Relaxed structures from a DFT study of these cases:
- an O vacancy with added H near the interface of Al2O3 on Al0.25Ga0.75N(0001)
- an O vacancy near the interface of Al2O3 on Al0.25Ga0.75N(0001)

They can include metastable forms and reference structures, such as a clean host or a free molecule. Learned potentials proposed many of the starting structures, and made any amorphous part.

A periodic cell (Al71Ga56H5N75O78, charge +3), relaxed in r2SCAN:
285
Lattice="11.4785 0 0 -0.4415 11.47 0 -0.3357 -0.4538 23.5157" pbc="T T T"
N 3.486 0.883 0.021
N 5.572 3.176 0.042
N 2.523 4.004 0.134
N 10.94 4.794 0.134
N 7.831 5.493 0.071
N 0.799 10.084 0.066
N 0.351 1.679 0.201
N 8.714 2.397 0.16
N 4.705 6.291 0.208
N 6.91 8.589 0.193
N 6.53 0.158 0.322
N 1.727 7.079 0.288
N 10.029 7.842 0.342
N 3.939 9.323 0.263
N 9.11 10.918 0.344
Al 5.17 1.453 0.728
Ga 2.176 2.177 0.722
Ga 7.342 3.717 0.693
Ga 10.469 2.999 0.753
Ga 4.318 4.463 0.771
Ga 1.213 5.254 0.815
Ga 9.557 5.998 0.821
Ga 6.531 6.761 0.788
Ga 2.558 10.621 0.765
Ga 10.954 11.335 0.809
Al 8.276 0.715 0.886
Al 3.478 7.569 0.855
Ga 0.346 8.348 0.856
Ga 8.655 9.09 0.911
Al 5.658 9.832 0.866
N 5.168 1.381 2.676
N 2.15 2.158 2.7
N 10.512 2.958 2.711
N 7.394 3.719 2.699
N 4.313 4.483 2.735
N 3.395 7.55 2.745
N 2.548 10.658 2.728
N 8.234 0.672 2.768
N 1.234 5.295 2.768
N 9.603 6.005 2.781
N 6.517 6.789 2.752
N 0.387 8.297 2.802
N 8.715 9.081 2.832
N 5.656 9.881 2.757
N 10.944 11.36 2.755
Al 6.498 0.172 3.339
Al 3.44 0.922 3.331
Ga 0.365 1.686 3.343
Ga 8.732 2.462 3.343
Ga 5.633 3.178 3.309
Ga 2.543 3.962 3.329
Ga 3.865 9.357 3.346
Ga 10.946 4.734 3.371
Ga 7.824 5.493 3.361
Ga 4.747 6.273 3.354
Al 1.678 7.035 3.368
Ga 10.063 7.8 3.38
Ga 6.944 8.57 3.409
Ga 0.805 10.107 3.39
Ga 9.16 10.883 3.388
N 6.521 0.157 5.25
N 3.407 0.88 5.256
N 0.317 1.701 5.31
N 8.785 2.453 5.312
N 5.645 3.189 5.278
N 2.545 3.956 5.29
N 10.933 4.688 5.347
N 7.81 5.529 5.341
N 4.797 6.298 5.333
N 1.668 7.022 5.272
N 3.844 9.376 5.31
N 0.829 10.114 5.345
N 10.034 7.826 5.351
N 6.986 8.545 5.38
N 9.172 10.822 5.354
Ga 11.392 -0.099 5.945
Ga 8.284 0.66 5.912
Ga 5.175 1.406 5.891
Ga 2.1 2.172 5.927
Al 10.508 2.931 5.921
Ga 7.414 3.699 5.883
Ga 4.319 4.476 5.861
Ga 1.236 5.239 5.92
Ga 9.618 6.008 5.894
Al 6.528 6.794 5.909
Ga 3.425 7.574 5.896
Ga 0.357 8.316 5.911
Al 8.731 9.076 5.92
Ga 5.633 9.854 5.911
Al 2.553 10.62 5.917
N 10.507 2.871 7.842
N 4.277 4.454 7.817
N 6.536 6.79 7.85
N 8.743 9.084 7.85
N 2.576 10.589 7.829
N -0.054 -0.076 7.92
N 8.286 0.68 7.888
N 5.168 1.413 7.856
N 2.065 2.205 7.92
N 7.443 3.656 7.857
N 1.281 5.209 7.914
N 9.643 5.988 7.877
N 3.432 7.614 7.868
N 0.367 8.301 7.874
N 5.598 9.851 7.894
Ga 4.712 6.256 8.338
Al 8.763 2.415 8.438
Ga 5.631 3.198 8.414
Ga 10.961 4.666 8.425
Ga 7.859 5.458 8.357
Ga 10.083 7.8 8.435
Ga 6.965 8.622 8.428
Ga 6.509 0.175 8.507
Ga 3.4 0.903 8.498
Al 0.344 1.663 8.52
Al 2.582 3.937 8.463
Ga 1.684 7.034 8.489
Al 3.859 9.367 8.47
Ga 0.818 10.08 8.518
Ga 9.202 10.882 8.489
N 8.793 2.438 10.333
N 4.744 6.234 10.288
N 5.622 3.236 10.367
N 2.671 3.954 10.389
N 10.93 4.646 10.431
N 7.838 5.482 10.391
N 10.097 7.76 10.416
N 3.866 9.405 10.38
N 6.47 0.17 10.486
N 3.374 0.872 10.48
N 0.312 1.664 10.479
N 1.72 7.011 10.489
N 6.933 8.629 10.541
N 0.851 10.024 10.496
N 9.212 10.861 10.452
Ga 6.496 6.794 10.596
Ga 9.627 5.977 10.789
Ga 7.414 3.64 10.883
Ga 1.278 5.182 10.9
Ga 3.515 7.596 10.941
Ga 5.123 1.484 11.024
Al 10.47 2.894 11.035
Al 4.397 4.516 10.966
Ga 8.794 9.088 10.991
Ga 8.285 0.662 11.066
Ga 2.09 2.206 11.058
Ga 0.381 8.244 11.144
Al 5.562 9.909 11.067
Al 2.548 10.59 11.106
Ga -0.045 -0.181 11.15
H 8.294 0.757 12.601
O 4.826 4.784 12.714
O 1.17 5.001 12.73
O 4.108 7.481 12.713
O 7.389 3.51 12.765
O 9.209 8.95 12.8
O 5.284 9.947 12.816
O 4.749 2.034 12.854
O 10.399 2.966 12.859
O 2.566 10.775 12.894
O 1.869 2.425 12.98
H 7.882 5.449 12.978
O -0.214 10.801 12.971
O 8.569 6.123 13.138
O 0.252 7.879 13.06
Al 5.707 3.389 13.628
Al 0.497 3.572 13.658
Al 8.779 2.826 13.762
Al 4.051 6.025 13.764
Al 0.818 6.362 13.833
Al 8.427 7.794 13.774
Al 5.135 8.454 13.865
Al 10.737 9.307 13.92
Al 4.075 10.872 13.91
Al 3.318 2.225 13.982
Al 1.612 -0.243 14.167
O 11.018 5.294 14.512
O 8.703 1.26 14.628
O 2.475 6.243 14.582
O 6.996 8.523 14.573
O 4.144 3.614 14.819
O 5.193 6.838 14.823
O 5.575 0.431 14.866
O 3.16 0.683 14.926
Al 9.279 5.643 15.013
O 9.641 7.519 15.025
O 4.151 9.413 14.974
O 0.467 0.83 15.067
O 6.676 2.897 15.071
O 8.983 3.907 15.093
O 0.746 9.695 15.094
O 9.481 10.185 15.079
Al 10.197 0.455 15.267
O 0.897 3.382 15.384
Al 7.073 1.098 15.465
O 7.489 5.798 15.645
Al 8 9.592 15.841
Al 6.516 7.217 16.042
Al 7.43 4.07 16.259
Al -0.077 4.744 16.302
Al 4.575 0.806 16.411
Al 2.371 6.416 16.368
O 7.25 11.015 16.426
Al 0.573 1.957 16.572
Al 4.305 3.898 16.59
O 0.705 6.262 16.613
O 2.496 8.147 16.725
Al 3.993 9.099 16.695
O 10.326 1.306 16.774
O 9.767 5.682 16.833
Al 0.962 9.141 16.763
O 7.965 8.17 16.884
Al 9.662 7.476 16.98
O 6.204 1.396 17.072
O 3.805 2.29 17.113
O 3.222 5.159 17.244
O 5.298 7.945 17.197
O 5.884 4.399 17.255
O 10.773 8.828 17.29
O 3.974 10.744 17.356
O -0.177 3.442 17.538
O 8.484 3.699 17.69
Al 7.175 0.312 17.979
O 1.53 1.337 17.987
Al 9.625 2.396 17.961
O 1.545 9.832 18.34
Al 9.056 5.234 18.59
O 8.513 1.123 18.657
Al 3.257 2.251 18.819
O 9.697 7.125 18.842
Al 5.063 7.588 18.951
Al 10.281 9.267 18.987
Al 1.527 -0.062 19.112
Al 5.858 4.543 19.097
O 5.91 10.732 19.123
O 2.098 3.621 19.183
O 3.735 8.761 19.181
O 8.67 10.031 19.179
O -0.633 10.962 19.188
Al 0.279 3.403 19.349
Al 2.894 5.251 19.251
O 4.617 5.927 19.276
O 1.639 6.58 19.279
Al 4.098 10.612 19.278
O 3.386 0.549 19.494
O 10.575 2.091 19.479
O 4.765 3.179 19.533
O 10.638 4.87 19.472
Al 1.929 8.386 19.499
Al 9.857 0.426 19.593
O 7.506 5.131 19.576
Al -0.213 6.596 19.715
Al 7.112 9.616 19.745
O 6.498 8.022 19.787
O 0.102 8.442 19.938
O 1.576 -0.348 21.024
O 6.702 2 21.214
O 0.54 3.562 21.218
O 3.01 5.071 21.168
O 3.97 10.526 21.196
O 9.287 0.533 21.302
O 2.047 8.58 21.316
O 3.381 2.219 21.443
Al 5.208 2.844 21.435
O 5.767 4.683 21.398
O 8.924 3.773 21.472
Al 7.573 5.047 21.527
O 10.793 6.295 21.463
O 7.234 9.673 21.507
Al 3.163 0.388 21.568
O 8.003 6.843 21.605
O 4.808 7.565 21.572
O 10.011 9.2 21.617
Al 0.469 9.517 21.637
Al 10.578 4.469 21.748
Al 8.316 2.043 21.781
Al 2.226 3.576 21.774
Al 6.613 7.992 21.765
Al 4.446 5.819 21.86
Al 3.654 8.919 21.922
Al 9.607 7.466 22.034
Al 8.743 10.399 22.044
H 0.008 1.2 22.694
H 6.227 -0.316 22.812
H 1.36 6.644 22.782

A periodic cell (Al71Ga56H5N75O78, charge +3), relaxed in r2SCAN:
285
Lattice="11.4785 0 0 -0.4415 11.47 0 -0.3357 -0.4538 23.5157" pbc="T T T"
N 3.491 0.889 0.018
N 5.576 3.183 0.04
N 2.524 4.009 0.137
N 10.945 4.798 0.128
N 7.835 5.498 0.064
N 0.804 10.089 0.057
N 0.356 1.682 0.203
N 8.717 2.4 0.155
N 4.708 6.298 0.203
N 6.912 8.592 0.186
N 6.534 0.162 0.322
N 1.73 7.083 0.285
N 10.034 7.845 0.331
N 3.941 9.328 0.258
N 9.114 10.92 0.342
Al 5.176 1.459 0.732
Ga 2.179 2.182 0.731
Ga 7.347 3.721 0.695
Ga 10.473 3.002 0.755
Ga 4.322 4.468 0.775
Ga 1.215 5.259 0.821
Ga 9.562 6.002 0.819
Ga 6.536 6.764 0.789
Ga 2.561 10.627 0.769
Ga 10.959 11.337 0.814
Al 8.281 0.718 0.89
Al 3.48 7.573 0.858
Ga 0.35 8.353 0.857
Ga 8.66 9.091 0.91
Al 5.662 9.835 0.869
N 5.172 1.383 2.679
N 2.154 2.16 2.706
N 10.515 2.961 2.709
N 7.398 3.72 2.698
N 4.316 4.485 2.737
N 6.52 6.791 2.75
N 3.397 7.552 2.748
N 2.552 10.659 2.73
N 8.239 0.673 2.771
N 1.237 5.298 2.77
N 9.607 6.007 2.776
N 0.391 8.299 2.801
N 8.718 9.081 2.829
N 5.659 9.881 2.758
N 10.949 11.36 2.759
Al 6.502 0.171 3.345
Al 3.444 0.922 3.339
Ga 5.637 3.181 3.317
Ga 2.545 3.967 3.341
Ga 0.366 1.688 3.351
Ga 8.737 2.464 3.351
Ga 10.949 4.736 3.378
Ga 7.829 5.494 3.365
Ga 4.752 6.276 3.362
Al 1.679 7.037 3.38
Ga 10.067 7.8 3.386
Ga 6.948 8.57 3.417
Ga 3.87 9.357 3.355
Ga 0.81 10.104 3.401
Ga 9.163 10.88 3.396
N 6.524 0.151 5.255
N 3.411 0.876 5.264
N 0.32 1.704 5.317
N 8.792 2.453 5.318
N 5.648 3.188 5.285
N 2.546 3.959 5.303
N 10.936 4.689 5.346
N 7.814 5.528 5.336
N 4.8 6.297 5.337
N 1.668 7.02 5.285
N 3.85 9.372 5.319
N 10.038 7.824 5.351
N 6.99 8.542 5.386
N 0.835 10.107 5.356
N 9.176 10.815 5.36
Ga -0.082 -0.1 5.948
Ga 8.288 0.658 5.917
Ga 5.18 1.402 5.898
Ga 2.105 2.171 5.934
Al 10.514 2.941 5.937
Ga 7.421 3.703 5.894
Ga 4.322 4.478 5.873
Ga 1.23 5.238 5.945
Ga 9.621 6.007 5.906
Al 6.535 6.788 5.92
Ga 3.427 7.569 5.909
Ga 0.353 8.31 5.936
Al 8.736 9.066 5.937
Ga 5.637 9.847 5.929
Al 2.558 10.613 5.931
N 4.28 4.454 7.83
N 2.584 10.577 7.846
N -0.047 -0.075 7.918
N 8.29 0.673 7.889
N 5.174 1.403 7.863
N 2.075 2.201 7.926
N 10.516 2.887 7.859
N 7.452 3.655 7.862
N 1.269 5.207 7.944
N 9.642 5.986 7.865
N 6.543 6.78 7.852
N 3.435 7.606 7.879
N 0.358 8.289 7.902
N 8.749 9.066 7.865
N 5.599 9.84 7.917
Al 8.772 2.41 8.438
Ga 5.642 3.192 8.411
Ga 7.878 5.459 8.397
Ga 4.726 6.258 8.354
Ga 6.97 8.601 8.447
Ga 6.517 0.166 8.52
Ga 3.406 0.896 8.506
Al 0.348 1.667 8.517
Al 2.581 3.938 8.471
Ga 10.932 4.694 8.498
Ga 1.691 7.031 8.512
Ga 10.074 7.764 8.495
Al 3.861 9.349 8.497
Ga 0.817 10.074 8.523
Ga 9.208 10.87 8.48
N 8.811 2.422 10.328
N 4.752 6.233 10.303
N 5.631 3.216 10.361
N 2.673 3.954 10.397
N 7.842 5.465 10.387
N 3.865 9.371 10.421
N 9.223 10.856 10.431
N 6.479 0.157 10.511
N 3.382 0.86 10.495
N 0.324 1.668 10.472
N 10.895 4.686 10.505
N 1.731 7.011 10.521
N 10.075 7.728 10.462
N 0.854 10.024 10.501
Ga 6.513 6.761 10.65
N 6.934 8.61 10.562
Ga 7.434 3.638 10.867
Al 4.415 4.503 10.94
Ga 1.263 5.18 10.903
Ga 5.13 1.476 11.029
Al 10.485 2.904 11.021
Ga 3.531 7.558 11.011
Ga 8.802 9.092 10.988
Ga -0.045 -0.175 11.135
Ga 8.31 0.655 11.065
Ga 2.097 2.203 11.051
Ga 9.542 5.989 11.141
Ga 0.362 8.241 11.126
Al 5.572 9.889 11.071
Al 2.547 10.577 11.119
H 8.4 0.684 12.6
O 7.41 3.305 12.715
O 4.894 4.75 12.679
O 1.267 5.016 12.756
O 4.14 7.314 12.824
O 9.166 9.047 12.819
O 5.254 9.897 12.823
O 4.735 2.052 12.881
O 10.444 2.954 12.852
O 2.567 10.772 12.916
O 1.868 2.431 12.982
O 8.791 6.164 12.982
O -0.214 10.836 12.964
O 0.242 7.912 13.057
Al 5.794 3.372 13.527
Al 8.827 2.791 13.699
Al 0.522 3.584 13.655
Al 8.464 7.744 13.67
Al 3.913 5.746 13.829
Al 0.8 6.391 13.799
Al 5.107 8.421 13.849
Al 10.723 9.338 13.902
Al 4.069 10.835 13.923
Al 3.314 2.287 13.987
Al 1.604 -0.198 14.152
O 11.03 5.308 14.492
O 6.925 8.356 14.524
O 8.682 1.272 14.638
O 2.385 6.278 14.664
O 3.987 3.846 14.767
Al 9.248 5.628 14.811
O 5.571 0.402 14.853
O 3.159 0.743 14.937
O 8.962 3.889 15.026
O 5.028 6.627 15.044
O 9.639 7.555 15
O 4.157 9.354 15.004
O 0.455 0.867 15.054
O 6.56 2.924 15.081
O 0.753 9.745 15.086
O 9.494 10.212 15.079
Al 10.191 0.477 15.259
Al 7.053 1.106 15.445
O 0.874 3.408 15.392
O 7.469 5.791 15.49
Al 8.042 9.582 15.823
H 4.518 6.745 15.861
Al 6.649 7.224 16.067
Al 7.432 4.091 16.198
Al -0.18 4.738 16.284
Al 4.566 0.83 16.385
Al 2.201 6.428 16.444
O 7.231 10.978 16.397
Al 0.558 1.975 16.564
Al 4.294 3.975 16.559
O 0.553 6.261 16.738
O 2.447 8.157 16.741
O 10.321 1.293 16.781
O 9.665 5.649 16.758
Al 3.965 9.108 16.751
Al 0.952 9.222 16.756
Al 9.745 7.437 16.912
O 8.005 8.16 16.863
O 6.205 1.385 17.056
O 3.821 2.351 17.056
O 5.883 4.478 17.221
O 3.213 5.238 17.232
O 5.307 7.908 17.159
O 10.774 8.859 17.259
O 3.959 10.774 17.339
O -0.223 3.437 17.524
O 8.448 3.68 17.654
Al 7.178 0.292 17.948
O 1.54 1.365 17.97
Al 9.604 2.392 17.952
O 1.551 9.875 18.335
Al 9.047 5.233 18.546
O 8.504 1.11 18.644
Al 3.254 2.28 18.773
O 9.721 7.119 18.779
Al 5.072 7.588 18.947
Al 10.276 9.269 18.957
Al 1.522 -0.029 19.113
O 2.091 3.647 19.142
Al 5.864 4.554 19.074
O 3.745 8.78 19.093
O 5.906 10.73 19.104
O 8.667 10.03 19.161
O -0.634 10.969 19.175
Al 0.267 3.413 19.331
Al 2.899 5.264 19.267
O 4.621 5.935 19.274
O 1.657 6.597 19.272
Al 4.095 10.644 19.266
O 10.629 4.875 19.441
O 3.39 0.584 19.475
O 10.564 2.095 19.472
O 4.76 3.199 19.503
Al 1.925 8.406 19.473
Al 9.852 0.428 19.584
O 7.51 5.137 19.554
Al -0.212 6.597 19.68
Al 7.113 9.628 19.743
O 6.508 8.031 19.767
O 0.102 8.449 19.907
O 1.577 -0.324 21.016
O 6.703 2.014 21.201
O 0.546 3.576 21.198
O 3.014 5.075 21.166
O 3.962 10.533 21.171
O 9.282 0.534 21.293
O 2.056 8.605 21.285
O 3.388 2.237 21.441
Al 5.21 2.857 21.433
O 5.77 4.693 21.388
O 10.795 6.299 21.435
O 8.928 3.779 21.463
Al 7.578 5.052 21.519
O 4.806 7.579 21.548
O 7.237 9.678 21.502
Al 3.165 0.407 21.567
O 8.007 6.85 21.591
O 10.018 9.206 21.606
Al 0.471 9.533 21.627
Al 10.581 4.476 21.744
Al 8.316 2.049 21.778
Al 2.225 3.583 21.782
Al 6.618 7.998 21.765
Al 4.451 5.829 21.858
Al 3.653 8.932 21.923
Al 9.615 7.469 22.024
Al 8.748 10.403 22.044
H 0.015 1.201 22.697
H 6.234 -0.31 22.812
H 1.362 6.644 22.779

A periodic cell (Al71Ga56H5N75O78, charge +3), relaxed in r2SCAN:
285
Lattice="11.4785 0 0 -0.4415 11.47 0 -0.3357 -0.4538 23.5157" pbc="T T T"
N 3.477 0.887 0.02
N 5.564 3.178 0.039
N 2.516 4.008 0.13
N 10.933 4.794 0.131
N 7.823 5.492 0.069
N 0.793 10.085 0.066
N 0.343 1.679 0.207
N 8.708 2.395 0.162
N 4.694 6.292 0.211
N 6.9 8.59 0.194
N 6.521 0.157 0.329
N 1.717 7.079 0.293
N 10.02 7.844 0.35
N 3.926 9.322 0.263
N 9.102 10.921 0.348
Al 5.162 1.454 0.734
Ga 2.166 2.182 0.728
Ga 7.335 3.716 0.698
Ga 10.462 3 0.762
Ga 4.309 4.462 0.779
Ga 1.204 5.254 0.823
Ga 9.55 5.996 0.826
Ga 6.523 6.759 0.794
Ga 2.55 10.622 0.772
Ga 10.947 11.335 0.821
Al 8.268 0.715 0.896
Al 3.466 7.567 0.865
Ga 0.339 8.349 0.867
Ga 8.645 9.092 0.919
Al 5.646 9.831 0.873
N 5.156 1.378 2.681
N 2.138 2.157 2.706
N 10.501 2.956 2.716
N 7.383 3.714 2.7
N 4.301 4.479 2.74
N 2.537 10.653 2.735
N 8.225 0.668 2.777
N 1.222 5.291 2.773
N 9.593 5.999 2.783
N 6.507 6.784 2.756
N 3.383 7.546 2.755
N 0.377 8.292 2.809
N 8.705 9.076 2.838
N 5.644 9.874 2.764
N 10.935 11.356 2.765
Al 6.487 0.166 3.348
Al 3.426 0.919 3.338
Ga 5.624 3.177 3.319
Ga 2.529 3.962 3.345
Ga 0.351 1.685 3.358
Ga 8.723 2.461 3.356
Ga 10.935 4.73 3.387
Ga 7.816 5.487 3.371
Ga 4.737 6.269 3.366
Al 1.665 7.029 3.386
Ga 10.053 7.792 3.392
Ga 6.935 8.563 3.421
Ga 3.854 9.351 3.359
Ga 0.794 10.099 3.405
Ga 9.15 10.876 3.402
N 6.508 0.146 5.259
N 3.389 0.872 5.262
N 0.299 1.698 5.326
N 8.776 2.449 5.324
N 5.633 3.185 5.286
N 2.526 3.954 5.304
N 7.801 5.517 5.342
N 4.784 6.29 5.342
N 1.652 7.011 5.291
N 3.832 9.365 5.324
N 10.919 4.681 5.356
N 10.023 7.812 5.357
N 6.978 8.532 5.391
N 0.815 10.098 5.358
N 9.161 10.808 5.366
Ga 8.277 0.654 5.916
Ga 5.159 1.401 5.89
Ga 2.085 2.169 5.939
Ga 7.405 3.695 5.906
Ga 4.302 4.469 5.876
Ga 9.605 5.997 5.921
Al 6.521 6.776 5.922
Ga 3.41 7.56 5.913
Ga 0.338 8.3 5.942
Al 8.727 9.057 5.941
Ga 5.624 9.838 5.921
Al 2.537 10.609 5.927
Ga 11.382 -0.107 5.955
Al 10.494 2.935 5.953
Ga 1.211 5.23 5.956
N 4.253 4.443 7.831
N 2.557 10.574 7.84
N -0.063 -0.086 7.926
N 8.278 0.667 7.888
N 5.146 1.404 7.85
N 2.049 2.2 7.929
N 10.489 2.88 7.88
N 7.432 3.644 7.877
N 9.624 5.972 7.883
N 6.529 6.764 7.853
N 3.417 7.598 7.888
N 0.343 8.277 7.907
N 8.744 9.054 7.871
N 5.59 9.828 7.913
N 1.246 5.2 7.952
Ga 5.617 3.189 8.417
Ga 7.861 5.445 8.422
Ga 4.711 6.242 8.351
Ga 6.966 8.58 8.43
Ga 6.496 0.173 8.477
Ga 3.379 0.894 8.497
Al 0.326 1.659 8.527
Al 8.747 2.399 8.463
Al 2.554 3.936 8.489
Ga 10.917 4.685 8.53
Ga 1.669 7.017 8.527
Ga 10.067 7.746 8.514
Al 3.84 9.352 8.464
Ga 0.795 10.057 8.535
Ga 9.193 10.862 8.484
N 4.733 6.213 10.296
N 8.768 2.391 10.37
N 5.599 3.211 10.366
N 2.643 3.951 10.414
N 7.818 5.449 10.414
N 3.857 9.396 10.394
N 9.208 10.849 10.44
N 6.443 0.159 10.45
N 3.349 0.857 10.479
N 0.296 1.652 10.476
N 10.876 4.669 10.537
N 1.726 7.005 10.537
N 10.077 7.702 10.483
N 6.936 8.597 10.546
N 0.835 9.997 10.515
Ga 6.489 6.749 10.678
Ga 7.392 3.624 10.914
Ga 3.527 7.58 10.94
Al 5.576 9.88 10.914
Ga 5.095 1.471 11.011
Al 10.453 2.881 11.042
Al 4.382 4.492 10.961
Ga 1.247 5.182 10.984
Ga 8.815 9.075 10.987
Ga -0.054 -0.189 11.143
Ga 8.264 0.618 11.059
Ga 2.066 2.198 11.055
Al 2.526 10.579 11.1
Ga 9.522 5.971 11.176
Ga 0.36 8.207 11.2
H 8.135 0.419 12.602
O 4.389 7.563 12.649
O 4.885 4.761 12.701
O 7.343 3.271 12.751
O 1.239 5.017 12.813
O 9.226 9.048 12.809
O 5.46 10.076 12.802
O 4.709 1.988 12.863
O 10.387 2.897 12.862
O 2.587 10.74 12.891
O 1.83 2.391 12.973
O 8.725 6.176 13.008
H 6.24 10.616 13.045
O -0.204 10.821 12.975
O 0.264 7.863 13.129
Al 5.711 3.33 13.624
Al 0.464 3.593 13.643
Al 8.776 2.811 13.744
Al 4.211 6.081 13.687
Al 8.507 7.773 13.686
Al 5.267 8.464 13.923
Al 10.762 9.307 13.927
Al 3.277 2.258 13.975
Al 0.842 6.354 14.018
Al 3.954 10.97 14.015
Al 1.586 -0.217 14.152
O 10.945 5.157 14.392
O 2.669 6.337 14.455
O 7.062 8.569 14.516
O 8.698 1.24 14.598
O 4.139 3.594 14.809
Al 9.251 5.619 14.832
O 5.274 6.865 14.847
O 5.605 0.425 14.883
O 3.171 0.679 14.91
O 4.212 9.439 14.941
O 9.657 7.535 15.012
O 0.485 0.851 15.082
O 6.635 2.894 15.116
O 8.93 3.891 15.076
O 0.784 9.728 15.091
O 9.539 10.21 15.11
Al 10.215 0.485 15.256
O 0.936 3.39 15.36
Al 7.098 1.119 15.488
O 7.543 5.82 15.652
Al 8.05 9.598 15.811
O 0.776 6.332 16.028
Al 6.573 7.22 16.074
Al 7.435 4.092 16.241
Al -0.088 4.757 16.203
Al 2.482 6.459 16.221
O 7.271 11.007 16.415
Al 4.625 0.84 16.458
Al 0.59 1.998 16.568
Al 4.301 3.918 16.566
O 10.326 1.382 16.741
O 2.531 8.161 16.704
Al 4.028 9.115 16.683
Al 0.991 9.155 16.739
O 9.871 5.685 16.792
Al 9.671 7.46 16.911
O 7.983 8.187 16.869
O 6.24 1.387 17.105
O 3.825 2.307 17.121
O 5.877 4.437 17.241
O 3.183 5.181 17.189
O 5.324 7.965 17.197
O 10.819 8.776 17.272
O 3.988 10.754 17.346
O -0.126 3.508 17.515
O 8.494 3.734 17.677
Al 7.214 0.282 17.983
O 1.54 1.358 17.982
Al 9.625 2.427 17.954
O 1.551 9.839 18.324
O 8.535 1.133 18.645
Al 9.065 5.256 18.573
Al 3.272 2.268 18.831
O 9.68 7.119 18.808
Al 10.285 9.274 18.943
Al 5.059 7.596 18.95
Al 1.534 -0.05 19.095
Al 5.856 4.556 19.088
O 5.922 10.717 19.122
O -0.63 10.972 19.142
O 2.113 3.644 19.169
Al 2.874 5.28 19.225
O 4.596 5.934 19.241
O 1.587 6.591 19.184
O 3.729 8.766 19.171
O 8.673 10.03 19.153
Al 0.291 3.433 19.331
Al 4.106 10.613 19.287
O 10.595 2.113 19.449
O 3.395 0.552 19.483
O 4.78 3.182 19.532
O 10.631 4.882 19.475
Al 1.913 8.397 19.48
Al 9.878 0.448 19.586
O 7.505 5.14 19.567
Al -0.249 6.614 19.72
Al 7.127 9.599 19.742
O 6.497 8.013 19.788
O 0.084 8.453 19.927
O 1.57 -0.347 21.008
O 6.702 2.001 21.215
O 0.542 3.58 21.203
O 2.99 5.104 21.151
O 3.958 10.525 21.196
O 9.298 0.541 21.292
O 2.035 8.571 21.298
O 3.371 2.23 21.426
Al 5.21 2.85 21.435
O 5.756 4.696 21.39
O 8.921 3.775 21.468
Al 7.568 5.052 21.523
O 10.783 6.307 21.464
O 7.244 9.67 21.502
Al 3.153 0.394 21.57
O 7.999 6.848 21.607
O 4.799 7.568 21.565
O 10.01 9.207 21.625
Al 0.459 9.52 21.637
Al 10.573 4.474 21.746
Al 8.315 2.047 21.787
Al 2.223 3.595 21.77
Al 6.608 7.994 21.772
Al 4.433 5.826 21.867
Al 3.639 8.916 21.923
Al 9.598 7.475 22.047
Al 8.744 10.409 22.049
H -0.001 1.199 22.701
H 6.22 -0.316 22.819
H 1.35 6.644 22.788
